Simulation summary

| Compound | Symmetry | Method | Result |
|---|---|---|---|
| monoclinic Sc$_2$Co$_3$Ni$_5$ intermetallic | C2/m | r²SCAN | E$_f$ -0.25 eV per atom |
| Bi2IrVTe6 | R-3m | r2SCAN+rVV10 | largest atom-resolved magnetic moment 2.60 Bohr magnetons; net magnetization 0.12 T; magnitude of the spin polarisation of the Fermi-level density of states 40 %; energy gain of the FM state over the most stable alternative spin configuration 6 meV per magnetic atom |